Calculated properties

At the AM05 level, Vac(V)^{×} in VTa2NbC4 (R3m) (32 atoms/cell) shows a density of states within about 0.4 eV of the Fermi level of 0.348 states/eV per atom.